SnPb3HgSe5 in Cm was studied in r2SCAN (remark: doubtful: the cell and its end members may not have kept one structure), where its ΔH_mix relative to Sn4HgSe5 (C2/m) and Pb4HgSe5 (C2/m) equals -0.274 meV/atom.